We ran r2SCAN on an O atom (bonded to 3 In and 1 Zn; 3.17 Å from the defect) at an O vacancy (charge +2; the missing O was bonded to 2 In and 1 Zn; nearest metals In at 2.2 Å, In at 2.3 Å, Zn at 2.5 Å, Zn at 2.9 Å and Ga at 3.5 Å) in a-InGaZnO (In:Ga:Zn = 2:1:2) (remark: such values missed their lab check; a learned potential made the glass) and found that its ¹⁷O C_Q is 2.35 MHz and its asymmetry ηQ of the quadrupole coupling tensor is 0.83.